First-principles data

formula, case, method, remark, core-level O 1s binding-energy shift (relative to the same atom without the defect) [eV]
HfO2 on InGaZnO4 (both amorphous), O atom (bonded to 1 H at 1.00 Å and 2 Ga at 1.89 to 1.95 Å; bonded to the added H; 3.3 Å into the amorphous InGaZnO4 from the interface) at interstitial H (charge +1; 4.0 Å into the amorphous InGaZnO4 from the interface) in a stack, r2SCAN ΔSCF on HSE06 geometries, atoms' shifts narrowly missed their lab check; one small model of the interface, 1.98